monoclinic SbSe$_2$ in C2/m, no. 12 was studied in r2SCAN+rVV10, where its per-axis rms displacement of Sb atoms from equilibrium at 0 K equals 0.045 Å and its per-axis rms displacement of Se atoms from equilibrium at 0 K equals 0.047 Å.
cubic Mn$_2$MgTe$_4$ in Fd-3m, no. 227 (temp. 300 K) was studied in r2SCAN+rVV10 (remark: metallic, and in good metals electrons carry most of the heat; the lattice part leaves out scattering by electrons, so may be too high), where its phononic part of the thermal conductivity equals 2.8 W/m-K, its monoisotopic lattice thermal conductivity equals 2.8 W/m-K, its lattice thermal conductivity of a polycrystal with 100 nm grains equals 1.8 W/m-K, its lattice thermal diffusivity α$_L$ equals 2.0 mm²/s, its ρc_v equals 1.39 MJ/(m³ K) and its heat-capacity-weighted phonon–phonon linewidth in per cent of frequency equals 1.9.